DFT results

Compound & Space group & Case & Method & Remark & m$_e$* [m_e] & experiment \\
\hline
MoSSe & P$\bar{6}$m2, #187 & - & PBE+D3(BJ) & - & 0.65 & - \\
LaLiO$_6$Ti$_2$ & I$\bar{4}$2m, #121 & - & PBEsol & doubtful & 0.70 & - \\
Hf$_2$S$_3$Se$_3$Zr & P3m1, #156 & - & r2SCAN+D3(BJ) & - & 0.49 & - \\
AgO$_3$V & Fd$\bar{3}$m, #227 & - & PW91 & - & 0.54 & - \\
MoSe$_6$Te$_2$W$_3$ & P3m1, #156 & (0001) biaxial strain, ε = -0.75% & PBE+D3(BJ) & - & 0.51 & - \\
Cl$_2$NPSn$_2$ & - & two-dimensional structure & PBEsol & - & 0.18 & - \\
CdF$_2$ & - & two-dimensional structure, uniaxially strained by +1.6% along a shortest lattice vector & RPBE & - & 0.58 & - \\
GaO$_3$Sc & R32, #155 & - & r²SCAN & - & 0.50 & - \\
Si & C2/m, #12 & under uniaxial strain of +3.6% in the [100] direction & optB88-vdW & - & 0.27 & unstrained Si (phase not stated): electron mass 0.19 m_e (lowest value of the anisotropic mass) \\
AlO$_8$ScTa$_2$ & Imm2, #44 & - & LDA & - & 0.88 & - \\
Y2Ga2AlInN6 & P1 & - & PBE & - & 0.35 & - \\
NbO$_8$TaY$_2$ & C2, #5 & ε$_{biax}$ = -2.25% in the (100) plane, all other strains zero & PBEsol & doubtful & 1.95 & - \\
CdO$_6$Si$_2$Zn & R3, #146 & ε$_{biax}$ = +4.5% in the (0001) plane, all other strains zero & GLLB-SC & - & 0.34 & - \\
CdS & P6$_3$mc, #186 & at the lattice parameters of CdSe & PBEsol & - & 0.10 & unstrained CdS (P63mc): electron mass 0.2 m_e (300 K) \\
Al$_2$LaO$_6$Y & R32, #155 & (0001) biaxial strain, ε = -0.5% & LAK & - & 1.12 & - \\
B4 MgO & - & - & PBEsol & - & 0.34 & - \\